Crystal & Space group & Case & Theory & Remark & Result \\
\hline
intermetallic MnFe2Al & F-43m, no. 216 & neutral missing iron atom (VFe) (next to 4 Al and 4 Fe), 32 atoms per supercell & r²SCAN & - & average outward movement of the atoms coordinating the defect site -0.108 Å; displacement d_max of the most displaced host atom 0.112 Å \\
AgZnAsO4 & I-4 & - & PBEsol & - & lowest zone-center optical phonon frequency (negative if imaginary) 45.01 cm⁻¹ \\
intermetallic UPb2 (100) surface & Cmmm, no. 65 & 4.5 Å thick film & PBEsol & - & mean nearest-neighbour (NN) spacing 2.936 Å; separation of the film's two opposite outermost atomic planes 3.267 Å; minimum nearest-neighbour distance 2.387 Å \\
Al4N2PAs & P3m1 & - & LDA & - & electronic DOS in a window of about ±0.4 eV centered on the Fermi energy 0.050 states/eV per atom \\
gallium aluminum antimonide Ga2AlSb3 & Cmc2_1, no. 36 & (100)-oriented surface, 13.0 Å thick film & HSE06 & - & valence band maximum below the vacuum level 5.08 eV \\
intermetallic Pt2Cu4Al9 & R3, no. 146 & - & HSE06 & - & electronic DOS in a window of about ±0.4 eV centered on the Fermi energy 0.192 states/eV per atom \\
Ca3PdCu & P21/m & - & PET-MAD-S 1.6 (machine-learned potential) & without LO-TO splitting & highest Γ-point phonon frequency 220 cm⁻¹ \\
Cd4ZnSe2Te3 & Imm2 & - & BEEF-vdW & doubtful: it includes the strain energy of another functional's geometry & heat of formation -0.50 eV per atom \\
Ga5AlP2As4 & P3m1 & - & HSE06 & - & computed widest band gap in the vicinity of the Fermi level 1.562 eV; computed E_gap (HOMO-LUMO) 1.562 eV \\
Bi5SbS3Te6 & - & As substituting for Te (site 2 of 6) in a sheet, 1 in 12 & MACE-MPA-0 (machine-learned potential) & - & substitution energy E_sub 0.84 eV \\
cubic Al3Ti & - & gallium dopant on an aluminum site (GaAl), 1 of 48 replaced & r²SCAN & - & cell parameter a 3.955 Å; mean distance between the dopant and its 12 nearest neighbours 2.798 Å; change in average atomic volume -0.062 % \\
Al3As2Sb & Pmn2_1, no. 31 & - & rVV10 & - & direction-averaged hole mass m_h (harmonic mean) 0.305 m_0 \\
MnNiN2 & I-42d & (110) surface, 4.5 Å film & HSE06 & - & workfunction 4.88 eV \\
Al3Cu2NiSc2Zr & Amm2, no. 38 & neutral scandium on the copper site (ScCu), 36 atoms per supercell & r²SCAN & - & electronic DOS in a window of about ±0.4 eV centered on the Fermi energy 0.648 states/eV per atom \\
intermetallic TiAg2Cu3Al4 & Cm, no. 8 & - & r²SCAN & - & electronic DOS in a window of about ±0.4 eV centered on the Fermi energy 0.472 states/eV per atom \\
ordered Cd0.875Hg0.125Se & P3m1, no. 156 & neutral missing selenium atom (VSe) (site 6 of 8), 48-site supercell, all Δμ = 0 relative to the elemental phases & PET-OMat-S (machine-learned potential) & - & E_f 2.79 eV \\
intermetallic Sc5Pt4Sn & P4/mmm, no. 123 & zirconium dopant on a scandium site (ZrSc) (site 3 of 3), 1 of 20 replaced & r²SCAN & - & substitution energy E_sub 0.60 eV \\
ruthenium nickel boride Ru2NiB2 & P4/mbm, no. 127 & - & optB86b-vdW & - & electronic DOS in a window of about ±0.4 eV centered on the Fermi energy 0.656 states/eV per atom \\
Hf2S7SeSn2 & P3m1, no. 156 & lead dopant on a tin site (PbSn) (next to 6 S), 1 of 6 replaced & r2SCAN+D3(BJ) & - & substitution energy E_sub 1.36 eV \\
Ca3FeN3 & Cmcm & (110) surface, 12.8 Å film & r²SCAN & - & electron affinity 2.68 eV \\
intermetallic Y4PtGa3 & Cm, no. 8 & neutral gallium self-interstitial (Ga_i), 32-site supercell, all Δμ = 0 relative to the elemental phases & HSE06 & doubtful: it includes the strain energy of another functional's geometry & E_f 0.62 eV \\
1T-PtSe2 & P-3m1 & Cd substituting for Pt, 1 in 9 & r2SCAN+D3(BJ) & - & electronic DOS in a window of about ±0.4 eV centered on the Fermi energy 0.246 states/eV per atom \\
intermetallic Nb3Au2 & I4/mmm, no. 139 & copper dopant on a gold site (CuAu), 1 of 10 replaced & r²SCAN & - & substitution energy E_sub 0.52 eV \\
Si3GeSn2 & P3m1 & - & r²SCAN & - & cell parameter a 4.103 Å; length of lattice vector c 20.62 Å \\
cesium sodium hydride CsNa2H3 & Immm, no. 71 & neutral missing cesium atom (VCs), 30 atoms per supercell & HSE06 & doubtful: the run may have ended in a false, metastable or unconverged electronic or spin state & computed widest band gap in the vicinity of the Fermi level 4.109 eV; computed E_gap (HOMO-LUMO) 0.000 eV \\
Ga3Al3As2Sb4 & Pmm2 & neutral Al vacancy (next to 2 As and 2 Sb), 24-atom cell, from the pure elements & optPBE-vdW & doubtful: it includes the strain energy of another functional's geometry & E_f 2.13 eV \\
intermetallic Rh4CoNi4 (110) surface & I4/mmm, no. 139 & 10.8 Å thick film & TM & - & computed band gap 0.00 eV \\
Al2As3In2P & P-4m2, no. 115 & - & r²SCAN & - & cell parameter a 4.123 Å; length of lattice vector c 11.70 Å; theoretical density 4.502 g/cm³; mean nearest-neighbour (NN) spacing 2.500 Å; average distance from P to its 4 nearest neighbors 2.548 Å \\
Ca4Mg4SiGe3 & I4mm & - & evGW0@r2SCAN & - & computed band gap 0.64 eV \\
intermetallic Ti3CuZn2 (110) surface & P4/mmm, no. 123 & 7.8 Å thick film & N12 & doubtful: it includes the strain energy of another functional's geometry & surface energy γ 1.90 J/m² \\
C3GeSi3Sn & Pm, no. 6 & arsenic dopant on a tin site (AsSn), 1 of 4 replaced & vdW-DF-C09 & doubtful: it includes the strain energy of another functional's geometry & substitution energy E_sub 0.93 eV \\
cadmium mercury zinc selenide CdHgZnSe3 & Cm, no. 8 & (010)-oriented surface, 6.3 Å thick film & LDA & doubtful: it includes the strain energy of another functional's geometry & surface energy γ 0.51 J/m² \\